Within SevenNet-l3i5 (machine-learned potential), tetragonal Ti2SiC in P4/mmm (+1% uniaxial strain parallel to [100]) is found to have an energy relative to the unstrained cell of 0.549 meV/atom and a uniaxial stress, positive in tension of 1.299 GPa.
NaRhO2 in R3m was studied in r2SCAN, where its density equals 5.939 g/cm³, its mean distance to the nearest neighbour equals 2.141 Å, its lattice constant a equals 3.094 Å, its lattice constant c equals 15.97 Å and its mean distance from the O site to its 3 nearest neighbours equals 2.074 Å.
Within PBE0, trigonal AlSi2HS in P3m1 (cell parameters taken from GaSi2HS) is found to have a calculated smallest direct gap of 2.906 eV.
Within rVV10, vulcanite CuTe (+4.5% equibiaxial strain in (001), other strain components zero) is found to have a calculated band gap of 0.00 eV.